DFT results

1. ordered ZnSe₀.₂₅S₀.₇₅ (#215), magnesium interstitial (Mgᵢ), chemically ordered alloy: DD-RSH-CAM (remark: a lower state may be missing; the guest may have taken a host atom's site; a further charge may be stable; this method missed its lab check) lowest charge state that is stable 0.00 e
2. atomic Cl adsorbed on Si-terminated PtSi(011) (axes b < a < c) precovered with 17.7 Pt per nm², 1.58 nm² cell: rev-vdW-DF2 q_Bader(ads) -0.34 e, adsorbate-induced work function change 0.12 eV, top harmonic vibrational frequency of the adsorbed species 264 1/cm
3. beta-Ga2O3 (C2/m), Li on Ga's site next to interstitial Li, charge 0, spin 1/2, on the Ga site with 4 O at a mean 1.84 Å, about C1 symmetry, nucleus: Li with 4 O at 1.79 to 2.10 Å, 1 Li at 2.24 Å and 1 Ga at 2.54 Å, part of the defect, 1.9 Å from the atom with the most spin: PBEsol on HSE06 geometries (remark: a lower, rearranged state exists) ⁷Li isotropic hyperfine coupling constant -0.63 MHz, dipolar HFCC A_dip of ⁷Li (A∥ = A_iso + 2A_dip) 2.31 MHz, C_Q(⁷Li) -0.28 MHz, spin density integrated over the atom's Voronoi cell 0.000 electrons
4. polar Pca2₁ phase of HfO₂ with 3.12 cat.% Sr and 3.12 cat.% Mo, no applied stress, random alloy modelled by one Hf₃₀SrMoO₆₄ SQS, single-domain, axis convention: 1 the longest axis, 3 parallel to P on the fluorite-referenced branch: LDA (remark: not checked against measurements) stiffness tensor element c11 394 GPa, stiffness tensor element c22 399 GPa, stiffness tensor element c33 377 GPa, stiffness tensor element c23 137 GPa, stiffness tensor element c13 125 GPa, stiffness tensor element c12 160 GPa
5. bcc-Mo Σ11[11̄0](113) STGB with Mg impurities, on Mo sites, solute coverage 3.04 atoms/nm²: PBEsol + Landauer transport (remark: the same calculation in r2SCAN missed its lab check on pure metals' clean boundaries; may not be converged) solute contribution to the specific grain boundary resistance 0.182 fΩ m², area-normalized resistance 0.998 fΩ m², mean electron reflectivity 55.7 %, Landauer conductance per unit area 0.5576 ×10¹⁵ S/m²
6. amorphous phase of In-Ga-Zn-O with 2:3:1 cation stoichiometry, O atom (bonded to 1 In, 2 Ga and 1 Zn; 3.74 Å from the defect) at an O vacancy with one H 5.5 Å away (charge +1; as H on metal; the missing O was bonded to 1 In and 2 Ga; the metals nearest to the vacant site are Ga at 1.8 Å, Ga at 2.1 Å, In at 2.3 Å, Ga at 2.8 Å and Ga at 3.3 Å): HSE06 on r2SCAN geometries (remark: such values missed their lab check; a learned potential made the glass) oxygen-17 quadrupolar coupling C_Q 4.22 MHz
7. loss of C₂H₅ from adsorbed Al(C₂H₅)₃, giving Al(C₂H₅)₂* and C₂H₅*, on Al-terminated Al₃Ti(110) already carrying 5.0 C₂H₅ per nm², lateral cell area: 1.4 nm²: harmonic transition-state theory on optB88-vdW//rev-vdW-DF2 (remark: the same calculation in rev-vdW-DF2 missed its lab check on clean surfaces' barriers; it may split as it lands; the layer rearranges into a higher form than its reference, and a lower one may exist; may be too fast, as any rise to the separated fragments isn't counted; further bonds break past the saddle) log10 of the forward rate coefficient in s⁻¹ at 200 °C -7.5, log10 of the forward rate coefficient in s⁻¹ at 300 °C -4.7, log10 of the forward rate coefficient in s⁻¹ at 400 °C -2.7
8. Si₂Cl₆ adsorbed on the clean GaAs(110) surface, molecularly adsorbed at 0.74 per nm²: r2SCAN+rVV10 (remark: this method missed its lab check; at best metastable, as a reacted form is lower in r2SCAN+rVV10) binding energy to the surface (negative if bound) -0.61 eV